Simulation summary

Compound & Space group & Functional & Result \\
\hline
HfTe$_{6}$ & C2/m & r2SCAN+D4 & magnetization M 0.00 μ_B/atom \\
VO2F·H2O & Pc & r2SCAN+D4 & formation energy from the elements -2.00 eV per atom \\
Ba3InAs3 & Pnma & r2SCAN & calculated band gap 0.81 eV \\
ScGaAl$_{2}$O$_{6}$ & Pna2$_{1}$ & r2SCAN & modulus of elasticity in shear 72 GPa; modulus of elasticity in tension 191 GPa \\